Computed values

formula	system	theory	remark	core-level C 1s binding-energy shift (relative to C bonded to 3 C and Ru in gaseous Ru(EtCp)2) [eV]
bare β-Si$_{3}$N$_{4}$ (0001) surface	C atom (bonded to 3 C and Ru) of intact adsorbed Ru(EtCp)2, adsorbed at an areal density of 0.67/nm²	PBEsol ΔSCF on r2SCAN+rVV10 geometries	not checked against measurements; the surface is metastable, as it has a lower form; partly dissociated, with a bond stretched by over 18%; less sure, as electrons probably drifted into a level that the hole pulls down	0.92